Computed values

the reaction H2* → 2 H* on Rh(211) precovered with 2.2 MeCp per nm² (surface cell area 1.78 nm²) was studied in optB88-vdW//rev-vdW-DF2 (remark: the same calculation in rev-vdW-DF2 missed its lab check on clean surfaces' barriers; any barrier to entering the layer is left out; no saddle, as the path falls straight to the products), where its barrier along the proposed path, relative to the gas-phase reactant equals -0.27 eV. the reaction TiCpCl3* → TiCpCl2* + Cl* on Si-terminated C54-TiSi2(111) precovered with 8.8 Cl per nm² (surface cell area 1.36 nm²) was studied in r2SCAN+rVV10//rev-vdW-DF2 (remark: the same calculation in rev-vdW-DF2 missed its lab check on clean surfaces' barriers; the layer has a lower arrangement that the search missed; the surface itself rearranges; counts from the reactant's rearranged layer; the top may be too high, as its layer is in a higher form than the reactant's; the search may have missed a lower arrangement of the layer; may include a further rebuilding of the surface; no saddle, and the path may rise further), where its barrier along the proposed path, relative to the gas-phase reactant equals 1.52 eV. H transfer to the surface (SiH3N(CH3)2* → SiH2N(CH3)2* + H*) on the Si-terminated NbSi2(10-12) slab with a preadsorbed I layer of 5.2 atoms nm⁻² (surface cell area 1.53 nm²) was studied in RPBE//rev-vdW-DF2 (remark: the surface itself rearranges; the layer rearranges into a higher form than its reference, and a lower one may exist; any barrier to entering the layer is left out; no saddle, as the path falls straight to the products; the top lies below the separated reactants or products), where its barrier along the proposed path, relative to the gas-phase reactant equals 0.55 eV. Within rev-vdW-DF2, the reaction O3* → O2* + O* on Ru(0001) precovered with 2.9 C2H5 per nm² (1.02 nm² cell) (remark: this method missed its lab check on clean surfaces' barriers; the layer rearranges into a higher form than its reference, and a lower one may exist; the search may have missed a lower arrangement of the layer; no saddle, as the path falls straight to the products; a reactant or product has no intact minimum) is found to have a barrier along the proposed path, relative to the gas-phase reactant of -3.09 eV. Within rev-vdW-DF2, the reaction MoO2Br2* → MoOBr2* + O* on Mo(110) precovered with 14.3 Al per nm² (1.12 nm² cell) (remark: this method missed its lab check on clean surfaces' barriers; the barrier may be far too high, as the top wasn't joined to the reactant; no saddle, as the path falls straight to the products) is found to have a barrier along the proposed path, relative to the gas-phase reactant of -3.39 eV. the reaction Br2* → 2 Br* on Mo/Si-terminated tetragonal MoSi2(110) was studied in RPBE//rev-vdW-DF2 (remark: no saddle, as the path falls straight to the products; a reactant or product has no intact minimum), where its barrier along the proposed path, relative to the gas-phase reactant equals -1.07 eV. the reaction Al(CH3)2Cl* → Al(CH3)Cl* + CH3* on Al-terminated Al3Ti(110) precovered with 8.6 CH3 per nm² (1.4 nm² cell) was studied in r2SCAN+rVV10//rev-vdW-DF2 (remark: the same calculation in rev-vdW-DF2 missed its lab check on clean surfaces' barriers; the layer has a lower arrangement that the search missed; the surface itself rearranges; the layer rearranges into a lower form than its reference; the layer is metastable; no saddle, as the path falls straight to the products; a reactant or product has no intact minimum), where its barrier along the proposed path, relative to the gas-phase reactant equals 0.56 eV. the reaction PF3* → PF2* + F* on Al-terminated Ni2Al3(10-11) was studied in rev-vdW-DF2 (remark: this method missed its lab check; no saddle, as the path falls straight to the products; further bonds break past the saddle), where its barrier along the proposed path, relative to the gas-phase reactant equals -1.82 eV. SiI3N(CH3)2* → SiI2N(CH3)2* + I* on the Sc/Si-terminated ScSi(010) surface (lattice constants c < a < b) was studied in optB88-vdW//rev-vdW-DF2 (remark: the same calculation in rev-vdW-DF2 missed its lab check; it probably has a faster way to split; no saddle, as the path falls straight to the products; a reactant or product has no intact minimum), where its barrier along the proposed path, relative to the gas-phase reactant equals -1.50 eV. the reaction Co(CO)3(NO)* → Co(CO)3* + NO* on Al/Co-terminated CoAl(110) precovered with 2.2 CH3CH(CH2)CH3 per nm² (0.91 nm² cell) was studied in rev-vdW-DF2 (remark: this method missed its lab check on clean surfaces' barriers; the layer rearranges into a higher form than its reference, and a lower one may exist; the barrier may be far too high, as the top wasn't joined to the reactant; no saddle, as the path falls straight to the products), where its barrier along the proposed path, relative to the gas-phase reactant equals -2.47 eV.